Simulation summary

When NaSbSeS (R3m, No. 160) is calculated with DFT (r2SCAN), the occupied S 3p band centre relative to the VBM is -2.50 eV. When TlAg2CrCl8 (P2/m, No. 10) is calculated with r2SCAN+U+rVV10, the occupied Cr 3d band centre relative to the VBM is -3.03 eV, the Cl 3p electron count per atom (filled states) is 5.4 and the occupied Cl 3p band centre relative to the VBM is -2.98 eV. When Cu2Th3S7 (P63, No. 173) is calculated with DFT (r2SCAN), the occupied S 3p band centre relative to the VBM is -3.12 eV. When Rb2SnIBr5 (I4mm) is calculated with r2SCAN+rVV10, the occupied I 5p band centre relative to the VBM is -1.11 eV, the Br 4p electron count per atom (filled states) is 5.4 and the occupied Br 4p band centre relative to the VBM is -1.67 eV.